A neutral Nb vacancy (VNb) (site 1 of 3) in TaNb2C3 in C2/m (36-atom cell, from the pure elements) was studied in r²SCAN+SOC, where its E_form equals 4.12 eV.
A neutral Cu interstitial defect (Cu_i) in KVS2O8 in C2/m (36-atom cell, from the pure elements) was studied in SOGGA (remark: doubtful: it includes the strain energy of another functional's geometry), where its E_form equals 2.37 eV.
A neutral O vacancy (VO) (4-fold site) in actinium sesquioxide in P-3m1 (30-atom cell, Ac-rich) was studied in HSE06 (remark: doubtful: it includes the strain energy of another functional's geometry), where its E_form equals 0.87 eV.
Within rVV10, a neutral S vacancy (VS) (site 1 of 3) in NbW3S3Se5 in P3m1 (36-atom cell, from the pure elements) is found to have an E_form of 3.61 eV.
A neutral Sn vacancy in ZrRuFeSn in F-43m (32-atom cell, from the pure elements) was studied in SevenNet-0 (machine-learned potential), where its E_form equals 2.61 eV.
Within r²SCAN+rVV10, a neutral Nb vacancy (VNb) (site 3 of 3) in HfNb6AlC4 in P-6m2 (48-atom cell, from the pure elements) is found to have an E_form of 5.48 eV.
Within HSE06, a neutral O vacancy (VO) (site 6 of 8) in Mg3CdZn4O8 in P3m1 (48-atom cell, from the pure elements) (remark: doubtful: it includes the strain energy of another functional's geometry) is found to have an E_form of 4.86 eV.
Within MACE-MPA-0 (machine-learned potential), a neutral Fe-on-Pt antisite defect (FePt) in MnFe3Co3Pt in P4mm (32-atom cell, from the pure elements) (remark: not the ground state) is found to have an E_form of 1.05 eV.